Formula & Space group & System & Theory & Remark & Result \\
\hline
HF adsorbed on Ru(0001) with an O precoverage of 11.8 nm⁻² & - & 1.02 nm² cell & rev-vdW-DF2 & - & d(F–H) in the adsorbate 0.94 Å \\
Mo & Im-3m & Al on Mo's site at the 1/2⟨111⟩ screw dislocation, Burgers vector 1/2⟨111⟩, line along ⟨111⟩, one defect per 8.1 Å of line & RPBE on PBEsol geometries & the same calculation in r2SCAN missed its lab check in other metals & defect–dislocation binding energy, positive for attraction 0.36 eV \\
rearranged OH-bearing amorphous InGaZnO4 slab with 3.4 Br atoms per nm² in place of OH & - & 1.16 nm² cell & HSE06//r2SCAN+rVV10 & a rebuilt layer, which a real surface needn't reach; one patch of a glass that a learned potential made & valence band maximum of the slab's upper half relative to vacuum -7.65 eV; lowest unoccupied eigenvalue of the upper half of the slab, aligned to the vacuum level -4.58 eV \\
baddeleyite-type HfO2 & - & indium on the hafnium site, charge 0, spin 1/2, about C1 symmetry, nucleus: Hf with 7 O at 2.05 to 2.25 Å, 2.11 Å from the atom with the most spin & DD-PBE0 on HSE06 geometries & a lower, rearranged state exists; the isotropic part lacks core polarization & Hf-177 isotropic HFCC -15.4 MHz; ¹⁷⁷Hf anisotropic hyperfine parameter b (A∥ = a + 2b) -0.63 MHz \\
(311)-oriented Al2Pt surface & Fm-3m & outer planes as cut: Al/Al/Pt/Al at depths of 0.0/0.9/1.3/1.8 Å & RPBE//rev-vdW-DF2 & not checked against measurements & work function Φ 3.97 eV \\
O2 interstitial in amorphous In-Ga oxide with a cation ratio of In:Ga = 2:1 & - & at a site beside a void where it rests at charge 0 as a triplet O2 molecule, with O bonded to no metal, and O bonded to no metal & HSE06 & a learned potential made the glass; not checked against measurements, and a related check on crystals missed; one site in one model; includes a lasting rearrangement of the glass & transition level (0/2-) below E_c 0.18 eV; double acceptor level (-/2-) below E_c 0.27 eV \\
(111)-oriented CoSi2 with a bare surface ending in the atomic planes Si, Co, Si & - & surface Si atom (bonded to H, 3 Co and 3 Si, and to Si of the adsorbate; 0.1 Å below the adsorbate-free surface's top heavy atom) beside reacted SiH2Cl2 (split into ClH2Si (on Co and Si) and Cl (on Co and Si)), coverage 0.91 per nm² & RPBE ΔSCF on r2SCAN+rVV10 geometries & its lab check passed, but had no case like this; other products may be lower & BE(Si 2p3/2) relative to the Fermi edge with single-line experimental calibration 99.51 eV; binding energy offset of the silicon 2p3/2 photoemission peak from the substrate's own peak 0.02 eV \\
amorphous Al2O3 with 7.2 OH/nm² & - & reaction [C4H10O3Si]H* + MoO2Cl2 → [C4H10O3Si]MoO2Cl* + HCl at a full inhibitor layer of butyltrihydroxysilane (bound by Si(nBu)(OH)3 + OH* → SiC4H11O3* + H2O; 3.6 per nm²), less one molecule per cell,, 1.11 nm² cell & ωB97M-V//r2SCAN+rVV10 & not checked against measurements; one patch of a glass that a learned potential made; the reference layer relaxed to a lower form; the separated products may be too high; the slab has a lower form & reaction energy from the separated reactants to the separated products -0.05 eV \\
a-GaZnO (Ga:Zn = 1:2) & - & Ga atom (neighbours O at 1.80, 1.84 and 1.87 Å; nearest metal Zn at 2.89 Å; 1.73 Å from the defect) with the most spin in its sphere at an O vacancy (charge +1; the missing O was bonded to 2 Ga and 1 Zn; nearest metals Ga at 1.7 Å, Zn at 1.9 Å, Zn at 2.5 Å, Ga at 3.2 Å and Zn at 3.6 Å) & LAK on r2SCAN geometries & a learned potential made the glass; this form is never the stable one in HSE06 & N_s↑ − N_s↓ in the atom's PAW sphere 0.074 electrons; spin-up minus spin-down p occupancy of the atom's PAW sphere 0.093 electrons; on-site d spin population (PAW sphere) 0.008 electrons \\
I41/amd TiO2 (anatase) as a freestanding (001) slab 6 cation layers thick & - & at -2% biaxial strain, bare & one-shot HSE06 on r2SCAN+rVV10 orbitals and geometries & not checked against measurements; the k-mesh can miss a band edge & energy from the valence band maximum to the vacuum level (average of both surfaces) 7.71 eV \\
gas-phase protolysis Mo(CH2CHCH2)Cp(CO)2 + HI → MoCpI(CO)2 + CH3CHCH2 & - & - & ωB97M-V//ωB97X-D3(BJ) & this method missed its lab check on transition metals' reaction enthalpies & enthalpy of reaction at 298 K -5.2 kJ/mol; Gibbs free energy of reaction at 100 °C and 1 bar -25.1 kJ/mol; Gibbs free energy of reaction at 200 °C and 1 bar -29.9 kJ/mol; Gibbs free energy of reaction at 300 °C and 1 bar -34.4 kJ/mol; Gibbs free energy of reaction at 400 °C and 1 bar -38.7 kJ/mol \\
zinc blende GeSi & F-43m & ruthenium on the germanium site & r2SCAN with HSE06 band edges & less sure for a partly filled d or f shell & acceptor ionization energy (0/-) 0.95 eV; acceptor level (0/-) below E_c 0.14 eV \\
zinc blende GaP & F-43m & gallium vacancy next to a phosphorus vacancy, charge -3, spin 1/2, about Cs symmetry, nucleus: P with 4 Ga at 2.34 to 2.42 Å, 5.77 Å from the atom with the most spin, mean of 2 alike & DD-PBE0 on HSE06 geometries & the isotropic part lacks core polarization & isotropic hfcc a(³¹P) 123 MHz; ³¹P anisotropic hyperfine coupling constant b (A∥ = a + 2b) 9.70 MHz \\
amorphous Si3N4 with surface densities of 4.3 NH2 and 4.3 NH per nm² & - & (ethylcyclopentadienyl)(pyrrolyl)ruthenium adsorbed on a full inhibitor layer of acetylacetone (enol) (bound by Hacac + NH2* → C5H7O2* + NH3; 3.4 per nm²), 1.16 nm² cell & transition-state theory on HSE06-D3(BJ)//r2SCAN+rVV10 & not checked against measurements; one patch of a glass that a learned potential made; the slab has a lower form; with estimated vibrations & Arrhenius activation energy E_a,des for desorption of the intact molecule, T = 250 °C 0.62 eV; base-10 logarithm of the rate constant for desorption of the intact molecule in s⁻¹ at 150 °C 10.5; base-10 logarithm of the rate constant for desorption of the intact molecule in s⁻¹ at 250 °C 12.0; base-10 logarithm of the rate constant for desorption of the intact molecule in s⁻¹ at 350 °C 12.9 \\
gas-phase dissociative electron attachment e⁻ + MeCp → C5H4⁻ (SMILES [C]1C=CC=C1) + CH3 & - & parent molecule: methylcyclopentadienyl radical & ωB97M-V//ωB97X-D3(BJ) & not checked against measurements & reaction threshold energy from thermochemistry at 0 K 2.83 eV \\
allyl cation formation by electron impact in the gas phase (e + Zn(C3H5) → C3H5⁺ + Zn + 2e) & - & - & r2SCAN-D4//ωB97X-D3(BJ) & not checked against measurements & reaction threshold energy from thermochemistry at 0 K 8.41 eV \\
diamond cubic Si & Fd-3m & substitutional carbon atom next to a substitutional indium atom, charge -1, atom: C with 3 Si at 1.95 Å and 1 In at 2.31 Å, part of the defect & PBEsol ΔSCF on r2SCAN geometries & such values missed their lab check; one k-point can split like atoms by about 0.3 eV & C 1s XPS chemical shift vs. C on the Si site (q = 0) -0.93 eV \\
near-interface O vacancy in Al2O3/GaN(0001) & - & 1.1 Å into the amorphous Al2O3 from interface 1, the Ga face, (0001), of GaN against Al2O3, total charge 0, reaction: the O vacancy + H2 → 2 H on its cations & r²SCAN & one path at one site in one model; only H's modes are counted, with one too many at the saddle; not checked against measurements & zero-point energy contribution to the forward reaction barrier for hydrogen (¹H) -0.015 eV; zero-point vibrational energy (ZPVE) correction to the forward barrier height, deuterium case -0.011 eV; zero-point contribution to the barrier of the back reaction with hydrogen 0.006 eV; ΔE_ZPE,rev (D) 0.005 eV; zero-point vibrational energy (ZPVE) correction to the energy of reaction, with H -0.022 eV; ΔZPE of reaction for D -0.015 eV \\
gaseous InMe2(OPh) & - & name: dimethyl(phenoxo)indium & B2GP-PLYP-D3(BJ)//ωB97X-D3(BJ) & not checked against measurements & vertical ionization energy 7.73 eV; IE_ad 7.25 eV; adiabatic electron affinity (AEA) 0.89 eV; vertical detachment energy of the anion 1.84 eV \\
polar o-Hf0.5Zr0.5O2 with 6.25% of the cations replaced by Ti & - & (001) film at 0% biaxial strain, one quasi-random Hf15Zr15Ti2O64 cell, uniform polarization reversal through the tetragonal structure & r2SCAN+rVV10 & not checked against measurements & activation barrier for ferroelectric switching 60.7 meV per formula unit; E_reversed − E_initial (dopants fixed in place) 2.4 meV per formula unit; half the switched polarization along c 53.5 μC cm⁻² \\
the gas-phase dissociative electron attachment e⁻ + SnMe3(O2CH) → SnMe2(O2CH)⁻ + CH3 & - & - & r2SCAN-D4//ωB97X-D3(BJ) & not checked against measurements & reaction threshold energy from thermochemistry at 0 K 0.46 eV \\
TiN(111) with a mixed O/OH termination (O:OH = 2:1) filling all sites of the next N layer & - & Al atom (in C5H14AlO; bonded to O and 2 C, and to O of the surface) of reacted AlMe2(OiPr) (turned into C5H14AlO (with H from the slab, on O)), coverage 1.08 per nm² & PBEsol ΔSCF on r2SCAN+rVV10 geometries & its lab check passed, but had no case like this; an idealized termination; its calibration, in a metal, may not carry over; other products may be lower; the hole is probably overscreened in this small cell & BE(Al 2p3/2) relative to the Fermi edge with single-line experimental calibration 73.91 eV \\
[Fe(H3SiO4)2(H2O)4]+ in aqueous media & - & octahedral, sextet, ligand bound by 2 O, protonated at O ×6; ligand, in any protonation state: silicate & ωB97M-V/SMD//B3LYP-D4 with no outer waters & - & highest occupied molecular orbital (HOMO) energy -10.976 eV; LUMO energy level (E_LUMO, potentially a diffuse state) -1.124 eV; implicit solvation energy -391.3 kJ/mol; dipole moment μ about the centre of mass 17.43 D \\
gaseous Fe(OH)2⁺ & - & sextet, cation of: dihydroxoiron & ωB97X-D3(BJ) & - & ZPE correction 0.654 eV; lowest harmonic frequency 108 cm^-1; highest harmonic vibrational frequency 3895 cm^-1 \\
substitutional P (Ni site) at the (101) twin boundary of NiSi in the MnP structure & - & 0.99 solute atoms per nm² & PBEsol & not checked against measurements; a lower structure may exist & segregation energy at the most favourable site relative to the corresponding bulk NiSi site, negative if bound -1.94 eV \\
the reaction SiCl2(CH3)2* → SiCl(CH3)2* + Cl* on Cu(111) & - & - & rev-vdW-DF2 & not checked against measurements & Δ_rE for separately adsorbed species -0.33 eV \\
free pair of neutral cobalt and silver atoms & - & lowest electronic state found & scalar-relativistic r2SCAN & - & energy difference ΔE between the second-lowest and lowest electronic configurations found at a separation of 1.6 Å 0.03 eV; energy difference ΔE between the second-lowest and lowest electronic configurations found at a separation of 1.8 Å 0.08 eV; energy difference ΔE between the second-lowest and lowest electronic configurations found at a separation of 2 Å 0.04 eV \\
β-Ga2O3 & C2/m & Li on Ga's site next to a vacancy of O, in its lowest form at each charge & HSE06 & not checked against measurements & double donor level (2+/+) above E_v 0.64 eV; dε(+2/+1)/dP, referenced to the VBM -14 meV/GPa; pressure dependence of the (+2/+1) level depth below E_C, d(E_C − E_T)/dP 60 meV/GPa \\
single H2O inserted into amorphous In-Ga-Zn oxide (4:2:3 cation ratio) as an intact molecule or an OH pair & - & charge 0, as two hydroxyls, with O bonded to In at 2.19 Å, In at 2.19 Å, Ga at 2.29 Å, and O bonded to In at 2.13 Å, In at 2.16 Å & r²SCAN & a learned potential made the glass & ω_max of the defect (harmonic, host fixed) 3435 cm^-1; mean atoms-in-molecules (AIM) charge of that oxygen -1.30 e \\
Ti(0001) at a terrace loading of 3.4 Br/nm² & - & etch step *TiBr + *Br → TiBr2(g) (the Ti is an adatom, and takes Br from the terrace), 1.19 nm² cell & transition-state theory on rev-vdW-DF2//r2SCAN+rVV10 & not checked against measurements; a higher saddle may lie on the way; its electronic state is in doubt; r2SCAN+rVV10's magnetism here may be an artefact; the products lie above the transition state & log10(k [s⁻¹]) of the activated step at 25 °C 11.4; log10(k [s⁻¹]) of the activated step at 250 °C 11.9; log10(k [s⁻¹]) of the activated step at 600 °C 12.2 \\
(100)-oriented ScAl3 surface & Pm-3m & outer planes as cut: Al2/AlSc/Al2/AlSc at depths of 0.0/2.0/4.1/6.1 Å & RPBE//rev-vdW-DF2 & not checked against measurements & work function Φ 4.24 eV \\
bare W(110) & - & reaction HfCp(NMe2)3 → C11H22HfN3* + H* (by C-H scission; HfCp(NMe2)3 = (cyclopentadienyl)tris(dimethylamido)hafnium) at a full inhibitor layer of CF3COOH (bound by CF3COOH → C2OF3* + O* + ½ H2; 3.4 per nm²), less one molecule per cell,, 1.48 nm² cell, gas at 10 Pa & transition-state theory on r2SCAN+rVV10 & not checked against measurements; a product has no bond to the surface, and might desorb; with estimated vibrations & log10 k_r (reverse reaction, k_r in s⁻¹) at 250 °C 8.6 \\